Task: estimate the r²SCAN ΔSCF on r²SCAN+rVV10 geometries result for an O atom (in Cl3H2HfO3Ti; bonded to H, Hf and Ti) of the adsorbed product of the step Hf-O-H* + TiCl4 → Hf-O-TiCl3* + HCl (earlier: HfCl4 binds at O-H and loses Cl as HCl, then H2O replaces the grafted group's Cl with OH, releasing HCl (three times)) on α-cristobalite SiO2(101) slab with single (Q3) silanols at a coverage of 4.9 nm⁻² (adsorbate coverage of 0.61 per nm²) (remark: its lab check passed, but had no case like this; the product may have lower forms).
Answer: O 1s core-level binding energy (CLBE, from the surface's pre-adsorption vacuum level, aligned to one measured peak) 538.25 eV, ΔEB(O 1s) relative to the substrate line 0.28 eV, O 1s CLS in the initial-state approximation, relative to the substrate peak 0.55 eV and core-hole screening contribution to the O 1s BE shift relative to the substrate signal -0.27 eV

Q: What does ωB97M-V//ωB97X-D3(BJ) give for the gas-phase dissociation Cu(dmap)2⁻ (rearranged) → Cu(dmap) + dmap⁻ (dmap: 1-dimethylamino-2-propoxo) (remark: not checked against measurements)?
A: The ΔE_diss(0 K) is 2.84 eV.